DFT results

r2SCAN meta-GGA predicts that Zr2CuP (No. 38) has an intensity reflection coefficient at 450 nm of 47 %, an intensity reflection coefficient at 550 nm of 47 %, an intensity reflection coefficient at 633 nm of 45 % and an intensity reflection coefficient at 650 nm of 45 %.
r²SCAN+rVV10 predicts that RbK5O2Cl2 (Amm2) has an electron m* (∥ b) of 0.42 m0, an electron effective mass me* along the c direction of 0.43 m0 and a me* along a of 0.46 m0.
r2SCAN meta-GGA predicts that Ta3NbC (No. 12) has a N_5d(EF) of Ta in states/(eV·Ta atom) of 0.55, a N_4d(EF) of Nb in states/(eV·Nb atom) of 0.80 and a N_2p(EF) of C in states/(eV·C atom) of 0.095.
r²SCAN+rVV10 predicts that NiC2N2H4S4 (No. 14) has a hydrogen 1s occupation number per atom of 0.5, a normalized first moment of the occupied H 1s projected density of states about the VBM of -9.42 eV, a sulfur 3p occupation number per atom of 4.3 and a normalized first moment of the occupied S 3p projected density of states about the VBM of -3.42 eV.
r2SCAN meta-GGA predicts that NdAuIn (P-62m) has a ħω_p of 3.14 eV, an rms band velocity at the Fermi level of 4.54 ×10⁵ m/s, a resistivity–mean free path product (ρλ) of 23.6 ×10⁻¹⁶ Ω m², a smallest principal plasma frequency of 2.09 eV, a max. plasma freq. of 4.56 eV and a figure of merit ρλ along the optimal transport axis of 11.4 ×10⁻¹⁶ Ω m².
r²SCAN+rVV10 gives anti-K2NiF4-type Sr4Sb2O an electron band mass of 0.26 m0.
r²SCAN+rVV10 gives Rb2CeYSe4 (No. 10) a selenium 4p occupation number per atom of 4.9 and a normalized first moment of the occupied Se 4p projected density of states about the VBM of -2.76 eV.
r²SCAN+rVV10 gives LaTe (No. 194) a N_5d(EF) of La in states/(eV·La atom) of 0.97, a N_4f(EF) of La in states/(eV·La atom) of 0.14, a N_5s(EF) of Te in states/(eV·Te atom) of 0.003 and a N_5p(EF) of Te in states/(eV·Te atom) of 0.047.
r2SCAN meta-GGA gives MgMn2Au4Al (No. 123) a fractional change in magnetic moment per fractional change in volume of 0.34 and a bulk modulus under hydrostatic loading of 117 GPa.
r²SCAN + spin-orbit coupling predicts that ScCoNiSn (F-43m) has a spin-only magnetisation of 0.38 T.
r2SCAN meta-GGA gives Ir2MoGa (P4/mmm) an intensity reflection coefficient at 450 nm of 54 %, an intensity reflection coefficient at 550 nm of 64 %, an intensity reflection coefficient at 633 nm of 63 % and an intensity reflection coefficient at 650 nm of 61 %.
r²SCAN+U+rVV10 predicts that Bi2CoO3(SO4) (No. 57) has a mean-field estimate of the ordering temperature of 71 K, a Curie–Weiss temperature of -98 K, a magnon bandwidth of 9.8 meV and a maximum magnon velocity of 3.5 km s⁻¹.
r2SCAN meta-GGA gives AgBi2RuO6 (R3) a highest spin moment in any atom-centred sphere of 1.40 μB.
r2SCAN meta-GGA predicts that CaAgAu (No. 62) has an ε′(633 nm) of -7.3 and a dielectric loss factor ε″ at 633 nm wavelength of 18.
r2SCAN meta-GGA predicts that MgZnGeO4 (P4122) has a ⟨V_Bader⟩(Mg) of 4.4 Å3, a ⟨V_Bader⟩(Zn) of 8.3 Å3, a ⟨V_Bader⟩(Ge) of 7.8 Å3 and a ⟨V_Bader⟩(O) of 12.7 Å3.
r2SCAN meta-GGA predicts that Li4RuSbO6 (No. 5) has a ruthenium 4d occupation number per atom of 6.3, a normalized first moment of the occupied Ru 4d projected density of states about the VBM of -2.48 eV, an antimony 5s occupation number per atom of 0.8, a normalized first moment of the occupied Sb 5s projected density of states about the VBM of -9.54 eV, an antimony 5p occupation number per atom of 1.1 and a normalized first moment of the occupied Sb 5p projected density of states about the VBM of -6.80 eV.